Simulation summary

HSE06 run on sulfur(VI) oxide in Pnna, orthorhombic finished: computed E_gap = 4.53 eV
PET-OMat-S (machine-learned potential) run on Nb5Pd in Cmmm, -1% biaxial strain in the (010) plane finished: strain energy = 2.359 meV atom⁻¹, avg. in-plane stress (+ = tension) = -2.154 GPa
PBEsol run on Be1 S2 Te2 Zn3 in Amm2, orthorhombic finished: m_e* = 0.19 m_0
PBEsol run on BaHgAsH in P4/nmm, -1.5% biaxial strain in the (001) plane finished: density of states N(E) averaged over approximately E_F ± 0.2 eV = 0.104 states/eV per atom, strain energy = 1.052 meV atom⁻¹, avg. in-plane stress (+ = tension) = -0.645 GPa